{"compound": "Ca5P3H", "space_group": "P63/mcm, hexagonal", "system": "(10-10) slab, P-terminated, with Ca beneath, from the bulk band edges", "method": "r²SCAN", "IP [eV]": 4.1}
{"compound": "scheelite-type BaMoO4", "space_group": "I41/a, tetragonal", "system": "(101) slab, Ba-terminated, with O beneath, from the bulk band edges", "method": "r²SCAN", "IP [eV]": 5.9}
{"compound": "GaAl2As3 (gallium aluminum arsenide)", "space_group": "Cc, monoclinic", "system": "Cr(Ga)", "method": "r²SCAN with HSE06 band edges", "0–0 transition energy for hole capture starting from charge state -1 [eV]": 1.15, "relaxation energy E_rel (hole capture, initial charge -1) [eV]": 0.14, "mean phonon energy ħω for hole capture at q = -1 [meV]": 29, "lower limit on the Huang–Rhys factor for hole capture by a center of charge -1": 4.6, "classical activation energy for non-radiative capture of a hole by the defect with charge -1 [eV]": 1.90, "emission maximum assuming radiative hole capture by a center of charge -1 [eV]": 1.02}
{"compound": "KScO2 (potassium scandium oxide)", "space_group": "R-3m, rhombohedral", "system": "(10-11) slab, terminated by half a layer of K, with O beneath", "method": "r²SCAN", "K surface-atom displacement along the outward normal, referenced to the slab center [angstrom]": 0.69}
{"compound": "MnP-type ZrTe", "system": "(101) slab, Te-terminated, with Te and 2 Zr beneath", "method": "r²SCAN", "vacuum work function [eV]": 3.8}
{"compound": "TlAg2RuBr8", "space_group": "P2/m", "method": "r²SCAN+rVV10", "Ru-projected spin moment magnitude from a calculation with spin-orbit coupling [Bohr magnetons]": 0.46}
{"compound": "Cu4CdZnSn2S8", "space_group": "P-42m", "system": "Al on Zn's site, in the growth that favours it most", "method": "r²SCAN with HSE06 band edges", "formation energy (charge +1, Fermi level at VBM) [eV]": -0.14, "formation energy (charge 0, Fermi level at VBM) [eV]": 0.98}
{"compound": "Ag2BeSiSe4", "space_group": "I-4", "system": "(110) surface, ending in half a plane of AgBe over Se, from the bulk band edges", "method": "r²SCAN", "CBM depth below vacuum [eV]": 3.9}
{"compound": "rocksalt TiC", "space_group": "Fm-3m, cubic", "system": "As at infinite dilution", "method": "r²SCAN", "remark": "it replaces C", "solution energy at the solubility limit [eV]": 2.55, "solute relaxation volume [Å³ per solute atom]": 13.1, "binding energy Eb of the most strongly bound adjacent solute–vacancy pair [eV]": 0.11}
{"compound": "Ti5NbC6 (titanium niobium carbide)", "space_group": "C2/m, monoclinic", "system": "neutral V(C), 4i, frac. coords. 0.25 0 0.75, μ_C at the C-rich limit", "method": "r²SCAN", "unrelaxed defect formation energy [eV]": 1.44, "total magnetic moment change ΔM [Bohr magnetons]": 0.0}
{"compound": "α-quartz GeO2", "system": "C(i) diffusion, q = +4", "method": "RPA+ on HSE06's orbitals", "remark": "r2SCAN's barrier changed by +0.40 eV from the smaller supercell to the larger, so it may not be converged in the cell's size; In r2SCAN a form with the displaced host atom further from the guest, or the host further rearranged, lies up to 0.3 eV below the lowest compact form; r2SCAN's value in the smaller cell, where this and the later corrections are taken, differs from the larger cell's by 0.40 eV; this method missed its lab check", "migration energy for three-dimensional diffusion [eV]": 1.51}
{"compound": "Sr2InTaO6 (strontium indium tantalum oxide)", "space_group": "C2/m, monoclinic", "system": "Li(Sr)", "method": "r²SCAN with HSE06 band edges", "(-1/0) CTL above the VBM [eV]": 1.06, "(-1/0) CTL below the CBM [eV]": 4.67}
{"compound": "EuZrSe3 (europium zirconium selenide)", "space_group": "Pnma, orthorhombic", "system": "Mn at infinite dilution", "method": "r²SCAN", "remark": "it replaces Zr; with a chemical potential of -3.01 eV for the replaced atom", "solution enthalpy referenced to the pure solute element [eV]": -0.57}
{"compound": "intermetallic ScFe4Al", "space_group": "F-43m, cubic", "system": "(110) slab, terminated by half a layer of Fe, with ScFe2Al beneath", "method": "r²SCAN", "vacuum work function [eV]": 3.7}
{"compound": "intermetallic Ca8In3", "space_group": "P-1, triclinic", "system": "(010) slab, In-terminated, with 2 Ca beneath and, on the other side, Ca-terminated, with Ca2In beneath", "method": "r²SCAN", "surface energy γ̄ (mean of top and bottom surfaces) [J m⁻²]": 0.68, "mean direction-averaged surface stress (tensile positive) [N/m]": 0.3}
{"compound": "monoclinic Ga2O3", "system": "S(O)-Sn(Ga) complex", "method": "r²SCAN", "remark": "S_O–Sn_Ga(+5) may not be converged; S_O(+4) may not be converged; the host may rearrange around S_O(+4)", "association energy (S(O)⁺⁴ + Sn(Ga)⁺¹ → (S(O)-Sn(Ga))⁺⁵, positive if bound) [eV]": -1.77}
{"compound": "Ti3SiN2", "space_group": "P63/mmc", "system": "dilute Cu solute", "method": "r²SCAN", "remark": "it replaces Si; with a chemical potential of -0.39 eV for the replaced atom", "solution enthalpy referenced to the pure solute element [eV]": 0.08}
{"compound": "Ba3In2P4 (barium indium phosphide)", "space_group": "C2/c, monoclinic", "system": "In(Ba), Wyckoff position 4e at (0, 0.1, 0.25)", "method": "r²SCAN+rVV10 with HSE06 band edges", "remark": "further charges may be stable", "photoluminescence linewidth at room temperature for recombination of a conduction-band electron with the defect in charge state 0 [eV]": 0.31}
{"compound": "Bi6WO12 (bismuth tungsten oxide)", "space_group": "R-3, rhombohedral", "system": "O(i)", "method": "r²SCAN+rVV10 with HSE06 band edges", "(0/+2) CTL above the VBM [eV]": 0.38, "(0/+2) CTL below the CBM [eV]": 2.94, "(-1/0) CTL above the VBM [eV]": 1.03, "(-1/0) CTL below the CBM [eV]": 2.29, "(-2/-1) CTL above the VBM [eV]": 1.81, "(-2/-1) CTL below the CBM [eV]": 1.52}
{"compound": "2H-AlN", "system": "Ca(Al)-Si(Al) complex", "method": "r²SCAN", "(+1/+2) CTL above the VBM [eV]": -0.39, "(0/+1) CTL above the VBM [eV]": 0.25}
{"compound": "CaSn2F6 (calcium tin fluoride)", "space_group": "P-1, triclinic", "system": "(011) slab, SnF-terminated, with F, F and CaF beneath", "method": "r²SCAN+rVV10", "surface energy [J m⁻²]": 0.4}
{"compound": "AgCuAl2Te4 (silver copper aluminum telluride)", "space_group": "I-4, tetragonal", "system": "Al(Cu)", "method": "HSE", "(0/+2) CTL above the VBM [eV]": 1.14, "(0/+2) CTL below the CBM [eV]": 0.99}
{"compound": "ordered AlSb0.75As0.25", "space_group": "P-43m, cubic", "system": "Si(Al)", "method": "r²SCAN+rVV10 with HSE06 band edges", "(0/+1) CTL above the VBM [eV]": 1.40, "(0/+1) CTL below the CBM [eV]": 0.02}
{"compound": "γ-TeO2", "space_group": "P212121", "system": "Sb on Te's site", "method": "r²SCAN with HSE06 band edges", "unpaired-spin count for q = +1": 0.00, "unpaired-spin count for q = 0": 1, "unpaired-spin count for q = -1": 0.00}